HSE06 (partly with r2SCAN force constants) + T-matrix and Boltzmann transport predicts that F replacing O (FO) in argutite (GeO₂) (charge state +1, free-carrier scattering neglected, defect concentration 1 × 10²⁰ cm⁻³, directionally averaged) (remark: the same calculation in r2SCAN missed its lab check on dopants that give free carriers; the defect's scattering is probably a little low) has a κ_L (300 K, defect IFC perturbation only) of 48.3 W/(m K).
PBEsol ΔSCF on r2SCAN geometries predicts that S replacing N next to the N vacancy (SN–VN) in GaN (charge 0, atom: N with 4 Ga at 1.90 to 1.99 Å, 3.4 Å from the defect) (remark: such values missed their lab check) has a N 1s XPS chemical shift relative to the defect-free host of -0.48 eV.
harmonic transition-state theory on RPBE//rev-vdW-DF2 predicts that CH₃NC(CH)O(ads) → CH₃NC(C)O(ads) + H(ads) on the Ru(101̄1) surface has a 200 °C forward rate constant, log10(k/s⁻¹) of 8.5, a 300 °C forward rate constant, log10(k/s⁻¹) of 9.4, a 400 °C forward rate constant, log10(k/s⁻¹) of 10.1 and a base-10 logarithm of the per-site reverse rate constant in s⁻¹ at 300 °C and unit coverages of 5.1.
PBE0-D3(BJ)//ωB97X-D3(BJ) predicts that the gas-phase dissociation SiF4(NMe3) → SiF3(NMe3) + F (remark: not checked against measurements) has a bond cleavage energy at 0 K of 6.48 eV.
r²SCAN predicts that a Ga atom (neighbours O at 1.84, 1.85, 1.86 and 1.86 Å; nearest metal In at 3.04 Å; 1.95 Å from the defect) at an O vacancy (charge +2; the missing O was bonded to 2 In, 1 Ga and 1 Zn; nearest metals Zn at 1.9 Å, Ga at 2.0 Å, In at 2.3 Å, In at 3.1 Å and In at 3.6 Å) in amorphous InGaZnO4 of low density (5.24 g/cm³) (remark: such values missed their lab check; a learned potential made the glass; includes a lasting rearrangement of the glass) has a ⁷¹Ga NMR quadrupolar coupling parameter C_Q of 6.5 MHz and an asymmetry η_Q of the quadrupole coupling tensor of 0.85.
HISS predicts that H in an interstitial position next to N in an interstitial position (Hᵢ–Nᵢ) in monoclinic HfO₂ (total magnetic moment 1 μB for q = -1 and 0 μB for q = -2, metastable configuration at q = -2) (remark: one charge is never the lowest (negative U); the same atoms are lower as another defect; the host also self-traps holes; such values missed their lab check) has a full width at half maximum of the emission band at 0 K for hole capture at charge -2 of 0.56 eV.
RPBE predicts that Cl at the coincidence interface of Mo(110) with N-terminated TiN(111) (one solute atom per 0.98 nm², matched at 14:13 surface cells, rotated by 0.8°, TiN strained by 0.2% and -2.7%) (remark: the same calculation in r2SCAN missed its lab check; an idealized interface, with no sites tried inside the TiN; the fracture surfaces are metastable) has a free-surface minus interface segregation energy per solute atom (Rice-Wang, negative = embrittling), with the solute on the Mo fracture surface of -4.88 eV.
PBE0-D3(BJ) predicts that gaseous HfCp2H2 has a magnitude of the dipole moment of 2.24 D, a highest occupied molecular orbital (HOMO) energy of -7.05 eV, a calculated HOMO–LUMO gap of 5.65 eV, a zero-point vibrational energy (ZPVE) of 477.1 kJ mol⁻¹, a standard molar entropy at 298 K of 424 J/(mol K) and a calculated harmonic wavenumber of the strongest IR absorption band of 822 cm-1.
r2SCAN+rVV10 predicts that the reaction [C4H12NSi]* + Mo(C6H6)2 → [C4H12NSi]Mo(C6H6)* + C6H6 at a full inhibitor layer of bis(dimethylamino)dimethylsilane (bound by SiMe2(NMe2)2 + H* → SiC4H12N* + C2H7N; 1.8 per nm²) on a-Al₂O₃ slab with 7.2 surface OH per nm² (1.11 nm² surface unit cell) (remark: not checked against measurements; a structure isn't fully relaxed; one patch of a glass that a learned potential made; the slab has a lower form) has an overall energy change of reaction from isolated reactants to isolated products of 1.71 eV.
r2SCAN+rVV10 predicts that SiMe4 adsorbed on TiN(111), with a full layer of O in the places of the next N, and H on one O in three (molecular adsorbate, areal density 1.08 nm⁻²) (remark: an idealized termination) has a q_ads (Bader, net) of 0.03 e and a Δφ upon adsorption of -0.04 eV.
HSE06 on r2SCAN geometries gives an O atom (bonded to 2 In, 1 Ga and 1 Zn; to 2 In and 1 Ga without the defect; 2.63 Å from the defect) at an O vacancy holding one H (charge +1; as H on metal; the missing O was bonded to 1 In, 1 Ga and 1 Zn; nearest metals Ga at 2.0 Å, Zn at 2.0 Å, In at 2.2 Å, In at 3.2 Å and In at 3.3 Å) in amorphous In-Ga-Zn oxide (In:Ga:Zn = 4:2:3) (remark: such values missed their lab check; a learned potential made the glass; includes a lasting rearrangement of the glass) an electric quadrupole coupling constant C_Q of the O-17 nucleus of 4.44 MHz.
transition-state theory on HSE06-D3(BJ)//r2SCAN+rVV10 predicts that the reaction PH3(g) + H* → PH2* + H2(g) (exchange with a surface group; the two bonds swap partners) at a surface Ge atom on Ge(111):H (surface cell area 1.25 nm²) (remark: not checked against measurements) has a log₁₀ of the rate of crossing the barrier from the gas, per free site, in s⁻¹, at p = 1 Torr and T = 300 °C of -12.8, a log₁₀ of the rate of crossing the barrier from the gas, per free site, in s⁻¹, at p = 1 Torr and T = 400 °C of -10.4, a log₁₀ of the rate of crossing the barrier from the gas, per free site, in s⁻¹, at p = 1 Torr and T = 500 °C of -8.6, a log10 of the rate constant in s⁻¹ from the adsorbed state at 300 °C of -5.6 and a log10 of the rate constant in s⁻¹ from the adsorbed state at 400 °C of -3.1.
DD-RSH-CAM gives interstitial C in rutile TiO2 (P42/mnm) (remark: a lower state may be missing; this method missed its lab check on levels) a zero-phonon transition energy for hole capture by the q = +3 defect of 3.16 eV, a lattice relaxation energy for hole capture by the +3 charge state of 1.23 eV, a mean phonon energy of the q → q + 1 hole-capture transition with q = +3 of 84 meV, a S (Huang–Rhys, lower bound) for h⁺ capture at q = +3 of 14.7, a classical hole capture barrier (q = +3) of 0.75 eV and a PL peak position for radiative hole capture by the +3 charge state of 1.92 eV.
GGA-PBEsol gives the band of the twist of NH2 bonded to two Si (mixed with the Mo-N stretch of N bonded to Mo and Si; one mode per cell) at the reacting site before the step N-MoF5* + NH3 → N-MoF4(NH2)* + HF (earlier: MoF6 binds at N-H and loses F as HF; one surface proton had also moved) on β-Si₃N₄(0001) covered with NH₂ (6.0 nm⁻²) and NH (6.0 nm⁻²) (1.5 nm² supercell) (remark: not checked against measurements; rough, from few k-points) an in-plane infrared intensity I_x + I_y per cell of 180 km/mol.
r²SCAN gives wz-Ga₀.₇₅Sc₀.₂₅N with a cation-site Lu concentration of 16.7% (unstressed single-domain crystal, disorder represented by a single Ga₂₈Sc₁₂Lu₈N₄₈ quasirandom cell) (remark: not checked against measurements) a second-order elastic constant C11 of 258 GPa, a second-order elastic constant C12 of 136 GPa, a second-order elastic constant C13 of 122 GPa, a second-order elastic constant C33 of 189 GPa and a second-order elastic constant C44 of 76 GPa.
r2SCAN on r2SCAN+rVV10 geometries predicts that a Ga atom (in C2H6Ga; bonded to 2 C, and to 2 Si and 2 Ti of the surface) of reacted GaMe3 (split into C2H6Ga (on Si and Ti) and CH3 (on Si and Ti)) on pristine C54 TiSi₂(001) (surface coverage 0.64 nm⁻²) (remark: the thin slab distorts; the surface is metastable, as it has a lower form; other products may be lower) has a Bader charge on Ga in the ground state of 0.62 e, a final-state Bader charge of Ga, including the core-hole charge of 0.43 e and a number of electrons gained by the adsorbate on core-hole formation from Bader analysis, which overestimates the charge transfer of 1.08.